Computed values

compound & symmetry & case & functional & remark & result \\
\hline
amorphous Ga-Zn oxide (Ga:Zn = 5:1) & - & Ga atom (bonded to 5 O; 3.15 Å from the defect) at interstitial H (charge +1; as a hydroxyl; nearest metals Zn at 2.4 Å, Ga at 2.6 Å, Ga at 2.6 Å, Zn at 2.8 Å and Zn at 2.8 Å) & r²SCAN & not checked against measurements; a learned potential made the glass; without the cell's charged background, about 0.2 eV higher per unit of positive charge; with the core hole its sign may differ & initial-state Ga 1s core-level shift (CLS) from the mean Ga binding energy in the defect-free film 0.12 eV; initial-state Ga 1s core-level binding energy shift relative to the same atom in the defect-free structure 0.02 eV \\
polar orthorhombic (Pca21) HfO2 with Y on 6.25% of the cation sites and compensating vacancies on 1.56% of the O sites & - & (001) film at -2% biaxial strain, one quasi-random Hf30Y2O63 cell, single domain, axis 1 the long one and 3 along the polarization as counted from fluorite & r2SCAN+rVV10 & - & piezoelectric tensor component e33 at fixed internal coordinates 0.62 C m⁻²; e33 (internal-strain contribution) -1.46 C m⁻²; unrelaxed-ion elastic constant C33 464 GPa \\
neutral Si atom interacting with a neutral Y atom in vacuum & - & pair energy minus the sum of the isolated-atom energies, lowest state found & scalar-relativistic MP2 & not checked against measurements; less sure, as one determinant describes the pair poorly & interatomic potential at 1.5 Å 13.11 eV; interatomic potential at 1.6 Å 8.169 eV \\
Ru(acac)3 adsorbed on the clean Co(0001) surface & - & molecular adsorbate, areal density 0.68 nm⁻² & r2SCAN+rVV10 & - & deformation energy of the surface 0.55 eV; distortion energy of the adsorbate, E$_{dist}$,ads 4.12 eV; adsorbate-surface interaction energy relative to the deformed fragments -7.02 eV; adsorption energy contribution from nonlocal vdW correlation -1.66 eV \\
amorphous indium gallium zinc oxide with an atomic ratio of In:Ga:Zn = 5:1:3 & - & O atom (bonded to 2 In, 1 Ga and 1 Zn; 3.21 Å from the defect) at an O vacancy holding one H (charge +1; as H on metal; the missing O was bonded to 3 In and 1 Zn; nearest metals In at 1.9 Å, In at 2.5 Å, In at 2.5 Å, Zn at 2.6 Å and In at 3.3 Å) & LAK on r2SCAN geometries & such values missed their lab check; a learned potential made the glass; includes a lasting rearrangement of the glass & ¹⁷O NMR quadrupolar coupling parameter C_Q -1.34 MHz \\
the reaction CH3C(O)CC(CH3)O* + O* → CH3C(O)CC(CH2)O* + OH* on Mo(110) & - & - & harmonic transition-state theory on optB88-vdW//rev-vdW-DF2 & the same calculation in rev-vdW-DF2 missed its lab check on barriers & log10 of the forward reaction rate per site in s⁻¹ at unit coverages and 200 °C -2.4; log10 of the forward reaction rate per site in s⁻¹ at unit coverages and 300 °C 0.1; log10 of the forward reaction rate per site in s⁻¹ at unit coverages and 400 °C 1.8; log10 of the reverse reaction rate per site in s⁻¹ at unit coverages and 300 °C 8.9 \\
migration of the O atom from a deeper site toward the Al-terminated (110) surface of Al$_{3}$Ti & - & oxygen overlayer of 10.0 atoms/nm² (7 per cell), most loosely bound atom migrating from its most stable interstitial site in the top 2.15 Å to its most stable adsorption site, others left adsorbed & r2SCAN+rVV10 + harmonic transition-state theory on rescaled rev-vdW-DF2 geometries and vibrations & not checked against measurements; the layer reconstructs the surface, and other reconstructions may be lower; metastable, as a structure with another adatom moved lies lower; rough, as the saddle is mainly a motion of other atoms & log10 of the rate coefficient in 1/s at 200 °C 5.5; log10 of the rate coefficient in 1/s at 300 °C 6.7; log10 of the rate coefficient in 1/s at 400 °C 7.6 \\
CH$_{3}$CH + F⁻ channel of DEA to gaseous CH$_{3}$CHF & - & parent molecule: 1-fluoroethyl radical & ωB97M-V//ωB97X-D3(BJ) & not checked against measurements; a ground state's spin is unsure & thermochemical reaction threshold ΔE(0 K) 1.91 eV \\
zero-bias MIM junction of FE Hf$_{0.5}$Zr$_{0.5}$O$_{2}$(001) (Pca2_1) with W(110) on both sides & - & 8 cation layers thick, ordered alloy, bcc W strained to match the film, abrupt interfaces, single domain, polarization relative to cubic fluorite, 1/2 extra O per outermost cation at the top interface, P pointing toward that interface & PBEsol on r2SCAN+rVV10 geometries & not checked against measurements; includes any change in the interface's reconstruction & energy relative to the stoichiometric interface (O$_{2}$ reference at 0 K, uncorrected) -4.01 eV per O added \\
reaction HCl* → Cl* + H* on Si-terminated CoSi2(111) precovered with 16.1 Si per nm² & - & 1.12 nm² surface supercell & r2SCAN+rVV10//rev-vdW-DF2 & not checked against measurements & reaction energy with each species adsorbed separately -1.72 eV \\
a-Ga-Zn-O (cation ratio Ga:Zn = 1:5) & - & Zn atom (bonded to 5 O at 1.95 to 2.28 Å), pristine structure from quench run 1 & r2SCAN with semicore states & such values missed their lab check; a learned potential made the glass & ⁶⁷Zn C_Q -26.5 MHz \\
the reaction Ru(CH2CHCHCH2)* → Ru(CH2CHCCH2)* + H* on Ru(10-15) & - & - & r2SCAN+rVV10//rev-vdW-DF2 & the same calculation in rev-vdW-DF2 missed its lab check & E$_{TS}$ − E$_{IS}$, with the adsorbed reactant as initial state 0.98 eV \\
amorphous InGaZnO4 of low density (5.53 g/cm³) & - & Ga atom (bonded to 5 O; 3.92 Å from the defect) at an O vacancy holding one H (charge +1; as H on metal; the missing O was bonded to 3 In and 1 Ga; nearest metals Ga at 1.9 Å, In at 2.2 Å, In at 2.4 Å, In at 2.6 Å and Zn at 3.3 Å) & LAK on r2SCAN geometries & such values missed their lab check; a learned potential made the glass; includes a lasting rearrangement of the glass & ⁷¹Ga C_Q 14.6 MHz \\
aqueous conversion of [Fe(H2NSO3)(H2O)5]²⁺ (octahedral, sextet, ligand bound by 1 sulfuryl O) to [Fe(H2NSO3)(H2O)5]²⁺ (octahedral, sextet, ligand bound by 1 amide N) & - & ligand, in any protonation state: sulfamate & LC-ωPBE-D3(BJ)/SMD//B3LYP-D4 with no outer waters & not checked against measurements & standard-state Gibbs free energy change (25 °C) 18.1 kJ/mol \\
an isolated pair of neutral Co and Zn atoms & - & lowest electronic state found, relative to the separate atoms & scalar-relativistic CCSD(T) & not checked against measurements; less sure, as one determinant describes the pair poorly & interatomic potential at 1.3 Å 23.48 eV \\
otherwise H-covered diamond(001)-2×1 & - & reaction C2H4(g) → C2H4* (addition to dangling bonds; one C atom bonds to the bare site) at a bare C atom, neighbouring C atom carrying H, lateral cell area 1.01 nm² & transition-state theory on r2SCAN+rVV10 & this method missed its lab check on barriers & log₁₀ of the rate of crossing the barrier from the gas, per free site, in s⁻¹, at p = 1 Torr and T = 700 °C 2.5; log₁₀ of the rate of crossing the barrier from the gas, per free site, in s⁻¹, at p = 1 Torr and T = 900 °C 2.6; log₁₀ of the rate of crossing the barrier from the gas, per free site, in s⁻¹, at p = 1 Torr and T = 1100 °C 2.7 \\
Ni3Ti-type ZrPd$_{3}$ & - & r2SCAN-optimized geometry & GGA-PBEsol & - & ⟨v$_{F}$⟩ 5.52 ×10⁵ m/s \\
gas-phase dissociative electron attachment e⁻ + Mo(EtCp) → Mo + EtCp⁻ & - & - & r2SCAN-D4//ωB97X-D3(BJ) & not checked against measurements & thermochemical reaction threshold ΔE(0 K) 0.42 eV \\
gaseous RuCl2(CO)2 & - & name: dicarbonyldichlororuthenium & B2GP-PLYP-D3(BJ)//ωB97X-D3(BJ) & not checked against measurements & IE_v 9.53 eV; EA (vertical) 2.18 eV; EA (adiabatic) 3.32 eV; anion vertical electron detachment energy (VEDE) 4.85 eV \\
amorphous In-Ga-Zn oxide (In:Ga:Zn = 3:1:1) & - & In atom (neighbours O at 2.07, 2.11, 2.13, 2.16 and 2.22 Å; nearest metal In at 3.25 Å; 3.79 Å from the defect) at an O vacancy (charge +1; the missing O was bonded to 1 In and 3 Zn; nearest metals In at 2.1 Å, Zn at 2.2 Å, Zn at 2.5 Å, Zn at 2.7 Å and Zn at 3.3 Å) & LAK on r2SCAN geometries & a learned potential made the glass; it may ionize in a larger cell; this form is never the stable one in HSE06 & s-orbital spin population in the atom's PAW sphere 0.005 electrons; p-projected spin density integrated over the atomic PAW sphere 0.001 electrons; d-projected spin population within the atomic PAW sphere 0.000 electrons \\
gaseous TaF5(NMe3)⁻ & - & doublet, anion of: pentafluoro(trimethylamine)tantalum & ωB97X-D3(BJ) & - & maximum Hirshfeld spin population on a single F atom 0.06; Hirshfeld spin population on the trimethylamine ligand 0.04 \\
Rh(C2H4)2Cp adsorbed on Rh(111) precovered with 5.7 NH per nm² & - & 1.57 nm² cell & rev-vdW-DF2 & - & sum of net atomic Bader charges over the adsorbate 0.01 e; change in work function due to adsorption -0.08 eV; top harmonic vibrational frequency of the adsorbed species 3155 cm-1 \\
YRh4B4 & P42/nmc & r2SCAN structure & HSE06 + Boltzmann transport with a constant mean free path & not checked against measurements & [ρ(B) − ρ(0)]/ρ(0) (orbital, B ⊥ J, mean of three axes, Bλ = 100 T nm) 1.8 %; [ρ(B) − ρ(0)]/ρ(0) (orbital, B ⊥ J, mean of three axes, Bλ = 1000 T nm) 37 %; three-axis-averaged longitudinal orbital magnetoresistance at Bλ = 100 T·nm 1.0 %; three-axis-averaged longitudinal orbital magnetoresistance at Bλ = 1000 T·nm 18 % \\
ScRu2 & P63/mmc & - & HSE & not checked against measurements; this method has a lower state, which isn't used & A$_{FS}$ (sum of spin-up and spin-down) 27.8 Å⁻²; ⟨v$_{F}$⟩ 4.24 ×10⁵ m/s; density of states at the Fermi level 0.787 states/(eV atom) \\
amorphous Si$_{2}$N$_{2}$O with surface concentrations [NH$_{2}$] = 1.7 nm⁻², [OH] = 3.4 nm⁻² and [NH] = 3.4 nm⁻² & - & etch step (*NH)2(*O)Si(OH) + HF(g) → (*NH)(*O)SiF(OH) + *NH2 (HF breaking the Si-N back bond, with a neighbouring group of the surface as the proton's relay), attack on the 1.70 Å bond of the Si with pre-reaction bonds to O (1.62, 1.66 Å) and N (1.70, 1.73 Å), in a cell of 1.18 nm² & RPBE//r2SCAN+rVV10 & r2SCAN+rVV10 missed its lab check on barriers; a higher saddle may lie on the way; its edge-sharing tetrahedra may be unusually reactive; one patch of a glass that a learned potential made; one site of one small amorphous model; the surface is metastable, as it has a lower form & activation barrier relative to the adsorbed reactants 1.47 eV; transition-state energy minus the sum of the isolated reactant energies 1.05 eV; reverse barrier height (from an intermediate state) 0.64 eV; overall energy barrier (largest rise from any state to a later one) 1.47 eV \\
c-BN & - & $\mathrm{B_{i}}$, charge 0, spin 1/2, about C2v symmetry, nucleus: N with 4 B at 1.52 to 1.58 Å, 2.23 Å from the atom with the most spin, mean of 4 alike & DD-PBE0 on HSE06 geometries & - & isotropic hyperfine parameter A$_{iso}$ of ¹⁴N 8.79 MHz; dipolar hyperfine coupling T of ¹⁴N (A∥ = A$_{iso}$ + 2T) 1.18 MHz; e²Qq/h (¹⁴N) -0.80 MHz; integrated spin magnetization in the atom's Voronoi volume 0.019 electrons \\
ionizing collision of an electron with a free SiO molecule yielding Si + O⁺ + 2e & - & - & CCSD(T)//ωB97X-D3(BJ) & not checked against measurements & thermochemical reaction threshold ΔE(0 K) 21.63 eV \\
In$_{2}$O$_{3}$ in the amorphous state & - & O atom (neighbours In at 2.10 Å (which has 5 O), In at 2.21 Å (6 O), In at 2.21 Å (6 O); 2.48 Å from the defect) at an O vacancy (charge +2; the missing O was bonded to 3 In; nearest metals In at 2.5 Å, In at 2.7 Å, In at 2.8 Å, In at 2.9 Å and In at 3.6 Å), broadened by 1 eV, energy scale aligned to the experimental peak of ZnO & r2SCAN with a full core hole & such values missed their lab check; a learned potential made the glass & O K-edge XANES onset energy at σ = 0.25 Mb 530.61 eV; centroid energy of the O K-edge absorption spectrum between 528 and 548 eV 538.10 eV; X-ray absorption peak energy E$_{p}$ (O K edge, 1st of 3 peaks) 533.1 eV; hν at the 2nd of 3 O K-edge absorption maxima 538.3 eV; O K-edge absorption peak energy (3rd of 3 peaks) 543.1 eV \\
amorphous In-Ga-Zn oxide (In:Ga:Zn = 1:3:6) & - & Zn atom (bonded to 3 O at 1.85 to 1.93 Å), defect-free, quenched sample 2 & r2SCAN with semicore states & such values missed their lab check; a learned potential made the glass & ⁶⁷Zn C_Q 56.7 MHz \\
Mg/Si co-substituted wurtzite AlN with cation-site fractions of 8.33% Mg and 8.33% Si & - & (0001) film, biaxial strain ε = 0%, one Al$_{40}$Mg$_{4}$Si$_{4}$N$_{48}$ quasirandom cell, no domain walls & r2SCAN+rVV10 & - & piezoelectric tensor component e33 at fixed internal coordinates -0.41 C m⁻²; e33 (internal-strain contribution) 1.90 C m⁻²; unrelaxed-ion elastic constant C33 470 GPa \\
a-Al$_{2}$O$_{3}$ with a surface OH coverage of 7.2 per nm² & - & tetrakis(dimethylamido)hafnium adsorbed on a full inhibitor layer of (dimethylamino)trimethylsilane (bound by SiMe3(NMe2) + H* → SiC3H9* + C2H7N; 2.7 per nm²), 1.11 nm² surface unit cell & optB88-vdW//r2SCAN+rVV10 & not checked against measurements; one patch of a glass that a learned potential made; the slab has a lower form & ΔE$_{ads}$ for the molecularly adsorbed state (negative = stable) -1.06 eV \\
reaction Rh(CH3CH(CH2)CH3)F* → Rh(CH3CH(CH2)CH3)* + F* on Al/Rh-terminated RhAl(110) & - & - & harmonic transition-state theory on r2SCAN+rVV10//rev-vdW-DF2 & the same calculation in rev-vdW-DF2 missed its lab check on barriers & log10(k$_{1}$/s⁻¹), forward step, T = 200 °C 9.7; log10(k$_{1}$/s⁻¹), forward step, T = 300 °C 10.3; log10(k$_{1}$/s⁻¹), forward step, T = 400 °C 10.7; log10 of the reverse reaction rate per site in s⁻¹ at unit coverages and 300 °C 7.5 \\